Calculated properties

## wurtzite ZnO (P63mc), S on O's site next to S on O's site, charge +1, spin 1/2, about Cs symmetry, nucleus: O with 4 Zn at 1.93 to 1.99 Å, 3.36 Å from the atom with the most spin, mean of 2 alike
HSE06 results
remark: this charge is never the stable one
principal ¹⁷O hyperfine value (smallest in size): -2.03 MHz
principal ¹⁷O hyperfine value (middle in size): -2.12 MHz
principal ¹⁷O hyperfine value (largest in size): -22.0 MHz
core-polarization part of the isotropic ¹⁷O hyperfine coupling: 5.75 MHz

## SiIOCH(CH$_3$)$_2$ on the Si/Ti-terminated (0001) surface of Ti$_5$Si$_3$
RPBE//rev-vdW-DF2 results
remark: the same calculation in rev-vdW-DF2 missed its lab check; the program warned about an electronic state
formation energy (against CH4(g), H2O(g), SiH4(g), HI(g) and H2(g)): 0.11 eV

## one Pt atom on free-standing monolayer 1H-MoTe2 with O in place of one Te of the upper face, where it lands from above
r²SCAN+rVV10 results
shortest Pt-O distance: 2.42 Å

## cubic gallium phosphide (F$\bar{4}$3m), Ni substituting for Ga at the P core of the Lomer edge dislocation, Burgers vector 1/2⟨110⟩, line along ⟨110⟩, glide plane (001), core structure: 5/7 ring, one defect per 15.4 Å of line
r²SCAN results
remark: this method missed its lab check in Si; may be much too strong, as the cell's other dislocations add to the shear; the crystal between the cell's cores is strongly sheared
binding energy to the dislocation (positive if they attract, charge 0): 0.65 eV

## HF$_2$⁻ attack, with NH$_4$⁺, on the Si-Si bond of Si(OH)$_2$-Si in water, at an edge site of a ten-atom Si cluster capped with H that models a Si(100) surface, with 3 extra water molecules treated explicitly, 1 mol L⁻¹ preassembled etchant, via an associative pathway
ωB97M-V/SMD//B3LYP-D4 results
remark: this method missed its lab check
Gibbs energy of the reactant complex relative to the separated reactants (25 °C): 11.3 kJ/mol
Gibbs energy of the first transition state relative to the separated reactants (Si-F forms, 25 °C): 48.4 kJ/mol
Gibbs energy of the first intermediate relative to the separated reactants (adduct, 25 °C): 40.4 kJ/mol
Gibbs energy of the second transition state relative to the separated reactants (Si-Si breaks, 25 °C): 44.0 kJ/mol
Gibbs energy of the second intermediate relative to the separated reactants (with the bond broken and a new group on the center, 25 °C): 27.6 kJ/mol
Gibbs energy of the third transition state relative to the separated reactants (3 H transfers, 25 °C): 36.7 kJ/mol

## the reaction SiFI2* → SiI2* + F* on Mo/Si-terminated tetragonal MoSi2(110)
RPBE//rev-vdW-DF2 results
remark: not checked against measurements
reaction energy (each species adsorbed separately): 0.78 eV

## Ga-Zn-O in the amorphous phase (Ga:Zn at. ratio 1:5), O atom (neighbours Ga at 1.88 Å (which has 4 O), Zn at 1.95 Å (4 O), Zn at 1.99 Å (4 O), Zn at 2.01 Å (5 O)), defect-free, melt-quenched sample 3, broadened by 1 eV, energy scale aligned to the experimental peak of ZnO
LAK with a full core hole on r²SCAN geometries results
remark: not checked against measurements; a learned potential made the glass
peak cross-section of the O K-edge absorption (1st of 3 peaks): 0.91 Mb
peak cross-section of the O K-edge absorption (2nd of 3 peaks): 0.97 Mb
peak cross-section of the O K-edge absorption (3rd of 3 peaks): 0.50 Mb

## metathesis reaction TaCl$_5$ + Ga(CH$_3$)$_3$ → Ta(CH$_3$)Cl$_4$ + Ga(CH$_3$)$_2$Cl in the gas phase
PW6B95-D3(BJ)//ωB97X-D3(BJ) results
remark: not checked against measurements
reaction enthalpy at 298 K: -20.5 kJ/mol

## α-cristobalite SiO$_2$(101) surface with 4.9 single silanol groups per nm², gain peak (mostly the O-H stretch of hydrogen-bonded OH bonded to Si; the higher in wavenumber of 2 such) in the infrared difference spectrum (after less before, reacting groups only, field normal to the surface, 20 cm-1 line width) of the step O-H* + Mo(NMe2)4 → O-Mo(NMe2)3* + HNMe2, 1.6 nm² supercell
r²SCAN+rVV10 results
remark: such values missed their lab check in r2SCAN+rVV10; the product may have lower forms
harmonic wavenumber: 3544 cm-1

## gaseous CoI(CO)2, name: dicarbonyliodocobalt
binary-encounter-Bethe (BEB) theory on G0W0 levels//ωB97X-D3(BJ) results
remark: not checked against measurements
peak total electron-impact ionization cross section: 14.7 Å²
electron energy at the peak of the ionization cross section: 82 eV

## amorphous Al2O3 with 7.2 OH per nm², O atom (bonded to P, and to Al of the surface) of intact adsorbed BuPO3H2, coverage 0.45 per nm²
HSE06 ΔSCF on r²SCAN+rVV10 geometries results
remark: not checked against measurements; one small patch, and a learned potential made the glass; the surface is metastable, as it has a lower form
core-level O 1s binding-energy shift (relative to O bonded to P in gaseous BuPO3H2): 0.61 eV

## amorphous InGaZnO4 (cooled at 3 K/ps), interstitial H (charge -1)
r²SCAN results
remark: not checked against measurements; a learned potential made the glass; without the cell's charged background, about 0.2 eV higher per unit of positive charge; with the core hole its sign may differ; most sites include a lasting rearrangement of the glass; most sites probably have a lower form
initial-state O 1s binding-energy shift (averaged over the O within 4 Å of the defect, relative to the same atoms without it, mean over 31 sites): -0.09 eV
initial-state O 1s binding-energy shift (averaged over the O within 4 Å of the defect, relative to the same atoms without it, lowest of 31 sites): -0.27 eV
initial-state O 1s binding-energy shift (averaged over the O within 4 Å of the defect, relative to the same atoms without it, highest of 31 sites): 0.15 eV

## galena (lead sulfide) (Fm$\bar{3}$m), germanium-for-lead substitution (Ge$_\text{Pb}$)
r²SCAN+rVV10 results
Bader charge of the Ge atom (defect charge 0): 0.88 e

## the reaction Ru(CO)4* → Ru(CO)3* + CO* on Ru/Si-terminated CsCl-type RuSi(110) precovered with 6.2 CH3 per nm², 0.97 nm² cell
harmonic transition-state theory on r²SCAN+rVV10//rev-vdW-DF2 results
remark: the same calculation in rev-vdW-DF2 missed its lab check on clean surfaces' barriers; the surface itself rearranges; the layer rearranges into a higher form than its reference, and a lower one may exist; no saddle, as the path falls straight to the products; may be too fast, as any rise to the separated fragments isn't counted
log10 of the reaction probability per collision from the gas (300 °C, if the layer doesn't block it): 0.0

## α-Ga2O3 (R-3c) with Zr on 1.56% of the Ga sites (6.5×10²⁰ cm⁻³), periodic array of neutral dopants, at the undoped r2SCAN lattice, no spin-orbit coupling
r²SCAN results
remark: not checked against measurements
Fermi level above the conduction band edge (undoped host with as many electrons in jellium): 0.885 eV

## In-Ga-Zn oxide (amorphous, 2:3:1 metal atomic ratio), O atom (bonded to 3 Ga and 1 Zn; to 1 In and 3 Ga without the defect; 2.65 Å from the defect) at interstitial H (charge -1; as H on metal; nearest metals Ga at 1.6 Å, In at 1.9 Å, Ga at 2.9 Å, In at 3.3 Å and Ga at 3.4 Å)
HSE06 on r²SCAN geometries results
remark: such values missed their lab check; a learned potential made the glass; usually not the lowest form at this charge; includes a lasting rearrangement of the glass; the sign means little, as η is near 1
quadrupole coupling C_Q of ¹⁷O: -2.78 MHz

## TiSi2 (Fddd), free-standing 1.24 nm thick (111) film, with a the shortest axis and c the longest, 20 atomic layers, both faces Si-terminated and cut 0.28 Å above the next Si layer, with 4.4 Cl atoms/nm² adsorbed in an ordered layer on the top face, 300 K, current along [1-10]
RPBE on rescaled r²SCAN geometries results
remark: not checked against measurements; for the clean film: partly reconstructed from the ideal cut
ratio to the clean film's ballistic conductance (along the same crystal direction): 0.926

## (110) face of zinc-blende ZnS covered with one H$_2$S per outermost zinc atom, with one in three molecules dissociated into SH and H, band of the wag of SH2 bonded to Zn (mixed with the rock of SH2 bonded to Zn; the lower in wavenumber of 2 such; one mode per cell) at the reacting site after the step S-H* + SiMe3(NMe2) → S-SiMe3* + HNMe2, 1.2 nm² supercell
PBEsol results
remark: not checked against measurements; the product may have lower forms; rough, from few k-points
infrared intensity (per cell, summed over both in-plane directions): 11 km/mol

## chlorine interfacial diffusion at the coincidence-lattice interface of Cu(111) against Al-terminated Al$_2$O$_3$(0001) in its α phase, surface cell ratio 13:4, misorientation 13.9°, ε1 = -4.2% and ε2 = -4.2% in Al$_2$O$_3$
PBEsol results
remark: the same calculation in r2SCAN missed its lab check; an idealized interface; metastable, as the host can rebuild around the defect; the cell's two interfaces act on each other across the thin layer
segregation energy from its most stable site in bulk Cu (negative if bound): -1.87 eV

## NiSi (MnP-type) (111) twin GB with B interstitials, areal solute density 0.88 atoms/nm²
r²SCAN results
remark: not checked against measurements
segregation energy from the same sort of site in bulk NiSi (negative if bound) (most stable site): -1.77 eV

## beta-silicon nitride, tantalum-for-silicon substitution (Ta$_\text{Si}$), charge -1, atom: N with 2 Si at 1.66 to 1.69 Å and 1 Ta at 1.95 Å, 1.9 Å from the defect
HSE06 ΔSCF on r²SCAN geometries results
remark: such values missed their lab check; the ground state's spin is unsure
core-level N 1s binding-energy shift (relative to the same site in the perfect crystal): -1.63 eV
core-level N 1s binding-energy shift (relative to the mean over N's sites in the perfect crystal): -1.52 eV

## ferroelectric orthorhombic hafnium oxide, scandium-for-hafnium substitution (Sc$_\text{Hf}$), N↑ − N↓ equivalent to 2 μB at q = +1 and 1 μB at q = 0
DD-r²SCAN results
remark: the same atoms are lower as another defect; such values missed their lab check
vertical emission energy if radiative (electron capture at charge +1): 4.57 eV
vertical photoionization energy (hole release from charge +1): 2.30 eV

## V on Ta's site in amorphous Cu50Ta50, mean over sites
r²SCAN results
remark: not checked against measurements; a learned potential made the glass; only 2 sites gave a value; sites were chosen for an easy hop of the host's atom
binding energy to a neighbouring Ta vacancy (positive if they attract): -0.19 eV
barrier to hop into a neighbouring Ta vacancy: 0.40 eV

## ferroelectric Pca2_1 Hf$_{0.5}$Zr$_{0.5}$O$_2$(001) film sandwiched between N-terminated TiN(111) electrodes under short-circuit conditions, 8 cation planes thick, ordered alloy, rock-salt TiN strained to fit the film, abrupt single-domain model, polarization counted from cubic fluorite, with 1 O added for each outermost cation at its top interface, polarized toward the top interface
RPBE on r²SCAN+rVV10 geometries results
remark: the same calculation in HSE06 missed its lab check; an electrode reconstructed
electron barrier (interface that the polarization points away from): 1.90 eV
electron barrier (interface that the polarization points toward): 2.07 eV
hole barrier (interface that the polarization points away from): 2.26 eV
hole barrier (interface that the polarization points toward): 2.09 eV

## interstitial O in the subsurface of Al-terminated NiAl(100), least tightly bound of 3 adsorbed O per cell (4.5 per nm²), incorporated at its most favorable site 2.15 to 4.3 Å into the slab, with the others kept on the surface
rev-vdW-DF2 results
remark: the layer reconstructs the surface, and other reconstructions may be lower; metastable, as a structure with a displaced host atom lies lower
height of O above the clean surface's top atoms: -3.28 Å
distance from O to the nearest Al: 1.76 Å
distance from O to the nearest Ni: 1.95 Å
distance from O to the nearest other O of the layer: 6.11 Å
Bader charge of O: -1.50 e

## protolytic cleavage of a ligand from RhCl(PF3)2 by (CH3)3CNH2 yielding Rh((CH3)3CNH)(PF3)2 and HCl in the gas phase
collision-limit rate theory on ωB97M-V//ωB97X-D3(BJ) results
remark: this method missed its lab check on rates; no saddle was found, and the real rate may be far lower; the pair may be trapped as a complex
log10 of an upper bound on the rate constant in cm³ molecule⁻¹ s⁻¹ (100 °C, high-pressure limit): -21.8
log10 of an upper bound on the rate constant in cm³ molecule⁻¹ s⁻¹ (200 °C, high-pressure limit): -19.6
log10 of an upper bound on the rate constant in cm³ molecule⁻¹ s⁻¹ (300 °C, high-pressure limit): -18.1
log10 of an upper bound on the rate constant in cm³ molecule⁻¹ s⁻¹ (400 °C, high-pressure limit): -17.1

## Ni at the Σ9 (221)[1-10] symmetric tilt grain boundary in fcc Rh, substituting for Rh, 4.62 solute atoms per nm²
LDA + Landauer transport results
remark: the same calculation in r2SCAN missed its lab check on pure metals' clean boundaries; what a magnetic solute adds depends strongly on the functional; the functionals differ on the solute's moment; may not be converged; its magnetic state is unsure
specific resistance of one spin channel alone (spin up): 0.928 fΩ m²
specific resistance of one spin channel alone (spin down): 0.928 fΩ m²

## clean GaSb(110), reaction AsH2C(CH3)3(g) → AsHC(CH3)3* + H* (dissociative adsorption; AsHC(CH3)3 goes to the Ga atom and H to the Sb atom) at two bonded surface atoms (bare Ga and bare Sb), 1.58 nm² cell
r²SCAN+rVV10 results
remark: this method missed its lab check on barriers
activation barrier (from the adsorbed state): 1.26 eV
transition-state energy (relative to the separated reactants): 0.28 eV
reverse barrier: 0.93 eV

## gallium arsenide, gold-for-gallium substitution (Au$_\text{Ga}$), charge +1, spin 3/2, about C3v symmetry, nucleus: As with 3 Ga at 2.45 to 2.46 Å and 1 Au at 2.52 Å, 2.52 Å from the atom with the most spin, mean of 3 alike
DD-PBE0 on HSE06 geometries results
remark: the ground state is unsure; the isotropic part lacks core polarization
isotropic ⁷⁵As hyperfine coupling a: 13.3 MHz
axial ⁷⁵As hyperfine coupling b (A∥ = a + 2b): 22.0 MHz

## the reaction MoH2Cp2(g) + 1/3 NH3(g) → Mo(s) + 1/4 CH2CHCCH(g) + 3 CH3CCH(g) + 1/6 N2(g)
rev-vdW-DF2 results
remark: this method missed its lab check, putting depositions too far uphill
electronic reaction energy: 4.72 eV
reaction free energy with each gas at 1 bar (200 °C): 2.54 eV
reaction free energy with each gas at 1 bar (300 °C): 2.10 eV
reaction free energy with each gas at 1 bar (400 °C): 1.67 eV

## reaction Ru(acac)2(CO)2* + H* → Ru(acac)(CO)2* + Hacac* on Al/Ru-terminated RuAl(110), Hacac: acetylacetone (enol), acac: acetylacetonate
rev-vdW-DF2 results
remark: the saddle is only one stage's, and another may be higher; DFT didn't follow the whole path
Ru-O distance in the transition state (breaking bond): 2.41 Å
O-H distance in the transition state (forming bond): 0.98 Å
magnitude of the transition state's imaginary frequency (rigid slab): 61 cm-1
net Bader charge on the adsorbate in the transition state: -1.84 e
zero-point correction to the forward barrier: 0.12 eV

## 3C-silicon carbide, complex formed by a phosphorus-for-silicon substitution and a carbon vacancy (P$_\text{Si}$–V$_\text{C}$), 3C, charge state +2, S = 1/2, approx. C_3v symmetry
PBEsol on HSE06 geometries results
net spin on all the C atoms: 0.36 electrons
net spin on all the P atoms: 0.30 electrons
net spin on all the Si atoms: 0.34 electrons